Calculated properties

r2SCAN meta-GGA predicts that Be₂InSi₂N₅ (space group #5) has a net magnetization of 0.00 Bohr magnetons per atom.

r²SCAN+rVV10 gives Nb₂Mo₂O₁₁ (space group #44) a net magnetization of 0.00 Bohr magnetons per atom.

r²SCAN+rVV10 gives NaAlP₂S₆ (space group #5) a net magnetization of 0.00 Bohr magnetons per atom.

r2SCAN meta-GGA predicts that TaGa (space group #63) has a net magnetization of 0.00 Bohr magnetons per atom.

r2SCAN meta-GGA predicts that ThNi₃ (space group #194) has a net magnetization of 0.00 Bohr magnetons per atom.

r2SCAN meta-GGA gives orthorhombic yttrium tungstate a net magnetization of 0.00 Bohr magnetons per atom.

r2SCAN meta-GGA gives ScNiGe (space group Pnma) a net magnetization of 0.00 Bohr magnetons per atom.

r²SCAN+rVV10 gives Li4Rh4Pd8Ge3Si3 (space group C2/m) a net magnetization of 0.00 Bohr magnetons per atom.

r2SCAN meta-GGA predicts that SrCaPb2O6 (space group R3) has a net magnetization of 0.00 Bohr magnetons per atom.

r2SCAN meta-GGA gives Na3AlO3 (space group P-1) a net magnetization of 0.00 Bohr magnetons per atom.

r²SCAN+rVV10 gives NaBa4B3N6 (space group Im-3m) a net magnetization of 0.00 Bohr magnetons per atom.

r²SCAN+rVV10 gives ordered Zr₀.₅Ti₀.₅Sn₂ (space group #22) a net magnetization of 0.00 Bohr magnetons per atom.

r2SCAN meta-GGA predicts that Y2Mo3O12 (space group C2/c) has a net magnetization of 0.00 Bohr magnetons per atom.

r2SCAN meta-GGA gives HfNi₄Cu (space group #160) (remark: the magnetic order is undecided) a net magnetization of 0.03 Bohr magnetons per atom.

r²SCAN+rVV10 predicts that bulk Janus 2H-molybdenum sulfoselenide has a net magnetization of 0.00 Bohr magnetons per atom.

r2SCAN meta-GGA predicts that Pd₃As₂ (space group #72) has a net magnetization of 0.00 Bohr magnetons per atom.